monoclinic HfO₂ (P2₁/c, no. 14), S_O center, 3-fold Hf-coordinated O site, mean distance 2.08 Å, total magnetic moment 0 μB for q = +8 and 1 μB for q = +7 / hybrid DFT (HSE06) (remark: it has rearranged away from the named sites; the same atoms are lower as another defect; one charge is never the lowest (negative U); an unsure charge correction; the host also self-traps holes; such energies were too low in their lab check) / vertical photoionisation energy for hole release from charge state +8: 4.02 eV
α-Al₂O₃ (R-3c, no. 167), Hᵢ center, total magnetization (μB): 0 for q = +1, 1 for q = 0 / DFT (r2SCAN) (remark: one charge is never the lowest (negative U); such energies were too low in their lab check) / vertical photoionization energy for electron emission from charge state 0: 5.95 eV / vertical transition energy for radiative hole capture, initial charge state 0: 1.20 eV
GaN, Ga_N center, total magnetization (μB): 1 for q = -1, 0 for q = -2 / DFT (r2SCAN) (remark: one charge would lose its carrier to a band; such energies were too low in their lab check) / vertical photoionization energy for electron emission from charge state -2: 0.23 eV / vertical transition energy for radiative hole capture, initial charge state -2: 2.13 eV
monoclinic ZrO2 (P21/c), Hg on Zr's site, net spin 0 μB at charge +2 and 1 μB at charge +1 / DD-r²SCAN (remark: the host also self-traps holes; such values missed their lab check) / vertical photoionisation energy for hole release from charge state +2: 2.08 eV
β-N₄Si₃, As_Si center, total magnetization (μB): 0 for q = -1, 1 for q = -2 / HISS (remark: it has rearranged away from the named sites; one charge is never the lowest (negative U); such values missed their lab check) / vertical photoionization energy for electron emission from charge state -2: 2.98 eV / vertical transition energy for radiative hole capture, initial charge state -2: 3.64 eV
Si, Feᵢ-Hᵢ, spin-polarized, total moment 2 μB at charge state +1 and 3 μB at charge state 0, not the lowest-energy structure but a metastable one at charge state 0 / DD-r²SCAN (remark: such values missed their lab check) / vertical photoionization energy for electron emission from charge state 0: 0.92 eV / vertical transition energy for radiative hole capture, initial charge state 0: 0.22 eV